DFT results

γ-indium sesquiselenide, (10-10) face
functional: r2SCAN+rVV10
surface energy: 0.49 J/m²

rhombohedral Rb2BaTe2O8 [R-3m], (01-18) face
functional: r2SCAN
surface energy: 0.31 J/m²

Mg3V7Si5O20 [C2/m], (11-1) surface
functional: r2SCAN+U
remark: may be polar
surface energy: 1.98 J/m²

cubic Ti4MnCo3 [Im-3m], (110) face
functional: r2SCAN
surface energy: 2.27 J/m²